Calculated properties

monolayer gallium telluride in contact with iridium(110) by r²SCAN+rVV10 with HSE06 band edges (remark: this method failed a lab check: a barrier's change between two contacts, against spectra) => electron barrier 0.872 eV, hole barrier 1.25 eV
P63/mmc Ti(10-11) on Fm-3m MgS(100), fit 2 by r²SCAN+rVV10 with HSE06 band edges (remark: this method failed a lab check: a barrier's change between two metals on one substrate) => electron barrier -0.0181 eV, hole barrier 3.85 eV
monoclinic tantalum diantimonide (001) deposited on orthorhombic zinc orthostannate (100) [spinel (110)], fit 2 by r²SCAN+rVV10 with HSE06 band edges (remark: this method failed a lab check: a barrier's change between two metals on one substrate) => electron barrier 0.0357 eV, hole barrier 2.78 eV
film of tin on InGaAs₂(110) by r²SCAN with HSE06 band edges (remark: this method failed a lab check: a barrier's change between two contacts on one III–V crystal; this method failed a lab check: a barrier's change between two nitrides or other such compounds on Si or Ge) => electron barrier -0.106 eV, hole barrier 0.625 eV
monolayer α-In₂Se₃ (tetrahedral indium down) in contact with aluminum(111) by r²SCAN+rVV10 with HSE06 band edges (remark: this method failed a lab check: a barrier's change between two contacts, against spectra) => electron barrier 0.211 eV, hole barrier 1.33 eV
iridium(001) in contact with indium oxide (110) (bixbyite structure) by r²SCAN+rVV10 with HSE06 band edges => electron barrier -0.0885 eV
P42/mnm IrO2(110) on Fm-3m RbI(100) by r²SCAN+rVV10 with HSE06 band edges (remark: this method failed a lab check: a barrier's change between two metals on one substrate) => electron barrier 2.50 eV, hole barrier 2.11 eV
a-AlPO₄–4H-SiC interface by r²SCAN with hybrid band edges (remark: a learned potential made the glass; this method failed a lab check: barrier for electrons) => electron barrier 3.42 eV